crystal  space group  method  result
NpBr2Cl3  Imm2  r2SCAN+rVV10  electron occupation of the 6d subshell per neptunium atom 2.4; electron occupation of the 5f subshell per neptunium atom 3.8; VBM-referenced center of mass of the occupied Np 5f partial DOS -0.98 eV; electron occupation of the 4p subshell per bromine atom 5.1; VBM-referenced center of mass of the occupied Br 4p partial DOS -1.24 eV; electron occupation of the 3p subshell per chlorine atom 5.2
Ba2CdPuS5  Cmc21  r2SCAN+rVV10  electron occupation of the 5p subshell per barium atom 6.0; VBM-referenced center of mass of the occupied Ba 5p partial DOS -11.87 eV; electron occupation of the 4d subshell per cadmium atom 10; VBM-referenced center of mass of the occupied Cd 4d partial DOS -7.68 eV; electron occupation of the 6d subshell per plutonium atom 2.4; electron occupation of the 5f subshell per plutonium atom 5.1
La8Al  I4/mmm  r2SCAN  electron occupation of the 5d subshell per lanthanum atom 2.3; mean energy of the filled lanthanum 5d states measured from the Fermi level -0.97 eV; electron occupation of the 4f subshell per lanthanum atom 0.1; mean energy of the filled lanthanum 4f states measured from the Fermi level -0.61 eV; electron occupation of the 3p subshell per aluminum atom 1.9; mean energy of the filled aluminum 3p states measured from the Fermi level -1.38 eV
Na2ScInSe4  P2/m  r2SCAN  electron occupation of the 3d subshell per scandium atom 1.5; electron occupation of the 5s subshell per indium atom 1.0; VBM-referenced center of mass of the occupied In 5s partial DOS -5.58 eV; electron occupation of the 5p subshell per indium atom 1.6; electron occupation of the 4p subshell per selenium atom 4.9; VBM-referenced center of mass of the occupied Se 4p partial DOS -1.76 eV